Simulation summary

We ran LAK on r2SCAN geometries on an O atom (neighbours Zn at 1.98 Å (which has 3 O), Zn at 1.99 Å (5 O), Zn at 2.00 Å (5 O), Zn at 2.01 Å (4 O); 2.72 Å from the defect) at an O vacancy holding two H (charge +1; as two H on metals; the missing O was bonded to 1 In and 3 Zn; nearest metals Zn at 1.9 Å, Zn at 2.1 Å, Zn at 2.2 Å, In at 2.4 Å and Zn at 3.0 Å) in amorphous In-Zn-O with In:Zn = 1:3 (remark: a learned potential made the glass; the structure isn't a minimum in HSE06; this form is never the stable one in HSE06) and found that its ¹⁷O isotropic hfcc is -13.0 MHz, its smallest-magnitude ¹⁷O A-tensor principal component is -1.7 MHz, its intermediate-magnitude principal value of the ¹⁷O hyperfine tensor is -1.9 MHz and its ¹⁷O hyperfine tensor eigenvalue of greatest magnitude is -35.4 MHz.
We ran LAK on r2SCAN geometries on an O atom (neighbours Ga at 1.85 Å (which has 3 O), Ga at 1.88 Å (4 O), Zn at 1.98 Å (5 O); 2.97 Å from the defect) at an O vacancy (charge +1; the missing O was bonded to 1 In, 1 Ga and 1 Zn; nearest metals Ga at 2.1 Å, In at 2.1 Å, Zn at 2.5 Å, Zn at 3.2 Å and Ga at 3.4 Å) in a-InGaZnO (In:Ga:Zn = 1:3:6) (remark: not checked against measurements; a learned potential made the glass; this form is never the stable one in HSE06) and found that its ¹⁷O isotropic hfcc is -71.8 MHz, its smallest-magnitude ¹⁷O A-tensor principal component is -60.7 MHz, its intermediate-magnitude principal value of the ¹⁷O hyperfine tensor is -60.8 MHz and its ¹⁷O hyperfine tensor eigenvalue of greatest magnitude is -93.8 MHz.
When an O atom (neighbours Ga at 1.86 Å (which has 3 O), Ga at 1.88 Å (4 O), In at 2.25 Å (6 O); 2.88 Å from the defect) at an O vacancy (charge +1; the missing O was bonded to 1 In and 2 Ga; nearest metals Ga at 1.8 Å, Ga at 1.9 Å, In at 2.0 Å, Ga at 3.0 Å and Ga at 3.3 Å) in amorphous In-Ga-O with In:Ga = 1:2 is calculated with DFT-r2SCAN (remark: not checked against measurements; a learned potential made the glass; this form is never the stable one in HSE06), the ¹⁷O isotropic hfcc is -60.1 MHz, the smallest-magnitude ¹⁷O A-tensor principal component is -50.3 MHz, the intermediate-magnitude principal value of the ¹⁷O hyperfine tensor is -50.6 MHz and the ¹⁷O hyperfine tensor eigenvalue of greatest magnitude is -79.3 MHz.
When an O atom (neighbours Ga at 1.89 Å (which has 5 O), In at 2.11 Å (4 O), In at 2.23 Å (6 O); 2.55 Å from the defect) at an O vacancy (charge +1; the missing O was bonded to 4 In; nearest metals In at 2.1 Å, In at 2.1 Å, In at 2.4 Å, In at 2.4 Å and Ga at 3.8 Å) in amorphous In-Ga-O with In:Ga = 2:1 is calculated with LAK on r2SCAN geometries (remark: not checked against measurements; a learned potential made the glass; it may ionize in a larger cell), the ¹⁷O isotropic hfcc is -62.9 MHz, the smallest-magnitude ¹⁷O A-tensor principal component is -52.5 MHz, the intermediate-magnitude principal value of the ¹⁷O hyperfine tensor is -52.6 MHz and the ¹⁷O hyperfine tensor eigenvalue of greatest magnitude is -83.6 MHz.
When an O atom (neighbours Zn at 1.91 Å (which has 4 O), Ga at 1.93 Å (4 O), Zn at 2.14 Å (5 O), In at 2.15 Å (6 O); 3.28 Å from the defect) at an O vacancy (charge +1; the missing O was bonded to 1 In, 1 Ga and 1 Zn; nearest metals Ga at 2.0 Å, Zn at 2.0 Å, In at 2.9 Å, Ga at 3.1 Å and Ga at 3.2 Å) in a-InGaZnO (In:Ga:Zn = 1:2:1) is calculated with HSE06 on r2SCAN geometries (remark: not checked against measurements; a learned potential made the glass; this form is never the stable one in HSE06), the ¹⁷O isotropic hfcc is -24.9 MHz, the smallest-magnitude ¹⁷O A-tensor principal component is -17.4 MHz, the intermediate-magnitude principal value of the ¹⁷O hyperfine tensor is -17.4 MHz and the ¹⁷O hyperfine tensor eigenvalue of greatest magnitude is -39.9 MHz.
We ran LAK on r2SCAN geometries on an O atom (neighbours Zn at 1.93 Å (which has 4 O), Zn at 2.09 Å (4 O), In at 2.14 Å (5 O), In at 2.17 Å (5 O); 2.39 Å from the defect) at interstitial H (charge 0; as H on metal; nearest metals Zn at 1.7 Å, Zn at 2.3 Å, Zn at 2.9 Å, Ga at 3.1 Å and In at 3.4 Å) in low-density amorphous InGaZnO₄ (5.24 g/cm³) (remark: a learned potential made the glass; this form is never the stable one in HSE06) and found that its ¹⁷O isotropic hfcc is -45.8 MHz, its smallest-magnitude ¹⁷O A-tensor principal component is -28.9 MHz, its intermediate-magnitude principal value of the ¹⁷O hyperfine tensor is -29.4 MHz and its ¹⁷O hyperfine tensor eigenvalue of greatest magnitude is -79.3 MHz.
We ran DFT-r2SCAN on an O atom (neighbours Zn at 1.87 Å (which has 5 O), Zn at 1.89 Å (4 O), Zn at 1.93 Å (4 O); 2.31 Å from the defect) at interstitial H (charge 0; as H on metal; nearest metals Zn at 1.8 Å, Zn at 1.9 Å, Zn at 2.8 Å, Zn at 3.1 Å and Ga at 3.3 Å) in amorphous Ga-Zn oxide (Ga:Zn = 2:1) (remark: a learned potential made the glass; this form is never the stable one in HSE06) and found that its ¹⁷O isotropic hfcc is -62.0 MHz, its smallest-magnitude ¹⁷O A-tensor principal component is -26.0 MHz, its intermediate-magnitude principal value of the ¹⁷O hyperfine tensor is -27.0 MHz and its ¹⁷O hyperfine tensor eigenvalue of greatest magnitude is -131 MHz.
When an O atom (neighbours In at 2.10 Å (which has 4 O), In at 2.12 Å (4 O), In at 2.27 Å (6 O), In at 2.36 Å (6 O); 2.73 Å from the defect) at an O vacancy (charge +1; the missing O was bonded to 4 In; nearest metals In at 1.8 Å, In at 2.1 Å, In at 2.2 Å, In at 2.6 Å and In at 3.6 Å) in a-InGaZnO (In:Ga:Zn = 4:1:1) is calculated with DFT-r2SCAN (remark: not checked against measurements; a learned potential made the glass; this form is never the stable one in HSE06), the ¹⁷O isotropic hfcc is -58.4 MHz, the smallest-magnitude ¹⁷O A-tensor principal component is -46.0 MHz, the intermediate-magnitude principal value of the ¹⁷O hyperfine tensor is -46.3 MHz and the ¹⁷O hyperfine tensor eigenvalue of greatest magnitude is -82.8 MHz.